Formula, Symmetry, Theory, Se–neighbour distance averaged over the 4 closest atoms [angstrom], S–neighbour distance averaged over the 4 closest atoms [angstrom]
Ge2Sb2Se3S2, Cm, LDA, 2.763, 2.692